First-principles data

## clean gold (111) surface, ordered monolayer of the carboxylic acid C11H5F17O2 (R-COOH → RCOO* + ½ H2, R = 1H,1H,2H,2H-perfluorodecyl), coverage 2.29 molecules nm⁻², 1 per surface cell
optB88-vdW on rev-vdW-DF2 geometries results
remark: not checked against measurements; noisy by about 0.05 eV; without the herringbone reconstruction
work function of the uncoated surface: 5.50 eV

## amorphous In-Ga-Zn-O (In:Ga:Zn = 10:1:1), O atom (bonded to 3 In; 2.89 Å from the defect) at an O vacancy (charge +2; the missing O was bonded to 2 In and 1 Zn; nearest metals Zn at 1.9 Å, In at 2.2 Å, In at 2.3 Å, In at 3.2 Å and In at 3.5 Å)
r2SCAN meta-GGA results
remark: not checked against measurements; a learned potential made the glass; without the cell's charged background, about 0.2 eV higher per unit of positive charge; with the core hole its sign may differ
initial-state O 1s binding-energy shift (relative to its element's mean in the defect-free film): 0.07 eV
initial-state O 1s binding-energy shift (relative to the same atom without the defect): 0.38 eV

## Mo((CH3)3CN)2Cl2 adsorbed on Mo(110) precovered with 3.4 C2H5 per nm², simulation cell of 1.75 nm² in the surface plane
rev-vdW-DF2 results
remark: it may split as it lands
longest Mo-Cl bond length within the adsorbate: 2.85 Å

## CHC(O)O* → CC(O)O* + H* on Rh(100)
harmonic transition-state theory on optB88-vdW//rev-vdW-DF2 results
remark: the same calculation in rev-vdW-DF2 missed its lab check on barriers
log10 of the forward rate constant in s⁻¹ (200 °C): 5.8
log10 of the forward rate constant in s⁻¹ (300 °C): 7.2
log10 of the forward rate constant in s⁻¹ (400 °C): 8.1
log10 of the backward rate constant in s⁻¹ (300 °C, per site at unit coverages): 6.8

## amorphous In-Ga-Zn-O (In:Ga:Zn = 2:3:1), O atom (neighbours In at 2.08 Å (which has 5 O), Ga at 2.11 Å (5 O), In at 2.14 Å (5 O), Zn at 2.14 Å (4 O); 2.79 Å from the defect) at an O vacancy (charge +2; the missing O was bonded to 1 In, 1 Ga and 1 Zn; nearest metals Zn at 2.3 Å, In at 2.4 Å, Ga at 2.6 Å, In at 3.0 Å and In at 3.2 Å)
LAK with a full core hole on r2SCAN geometries results
remark: such values missed their lab check; a learned potential made the glass; includes a lasting rearrangement of the glass
shift of the onset of the O K-edge absorption (relative to the same atom without the defect): -0.48 eV
shift of the centroid of the O K-edge absorption (relative to the same atom without the defect): -0.69 eV

## cubic CoSi in P213, phosphorus diffusing interstitially, in its equilibrium configuration P kicks out a host Si atom and occupies its site
PBEsol + harmonic transition-state theory on rescaled r2SCAN geometries and vibrations results
remark: not checked against measurements; the barrier for three-dimensional diffusion is at rougher settings; one hop wasn't confirmed by a DFT saddle, so a barrier may be higher; most of the impurity would be trapped at vacancies, so a measured diffusivity would be lower; reaching this path from the most stable site may cost more
log10 of the diffusivity in m²/s (100 °C): -17.6
log10 of the diffusivity in m²/s (400 °C): -12.8
log10 of the diffusivity in m²/s (800 °C): -10.6
activation energy of diffusion (Arrhenius slope at 400 °C): 0.79 eV
log10 of the diffusion prefactor D0 in m²/s (400 °C): -6.9

## hydroxylated α-cristobalite SiO2(101) (single silanols, 4.9 OH/nm²), band of the Si-O stretch of OH bonded to Si (mixed with the motion of the slab's own bonds; bend of OH bonded to Si; the higher in wavenumber of 2 such; 6 modes per cell) at the reacting site before the step O-MoOCl3* + H2O → O-MoOCl2(OH)* + HCl (earlier: MoOCl4 binds at O-H and loses Cl as HCl), lateral cell size 1.6 nm²
r2SCAN+rVV10 results
remark: not checked against measurements
infrared intensity (per cell, field normal to the surface): 750 km/mol

## β-Si3N4(0001) functionalized with NH2 at 6.0/nm² and NH at 6.0/nm², band of the bend of NH bonded to two Si (mixed with the antisymmetric Si-N stretch of NH bonded to two Si; the higher in wavenumber of 2 such; 2 modes per cell) at the reacting site after the step N-H* + HfCl4 → N-HfCl3* + HCl, lateral cell size 1.5 nm²
rev-vdW-DF2 results
remark: not checked against measurements; the product may have lower forms
infrared intensity (per cell, field normal to the surface): 16 km/mol